Calculated properties

HfTiTaN3 (P3m1, trigonal) was studied in DFT (LDA), where its volume equals 10.2 Å³ per atom.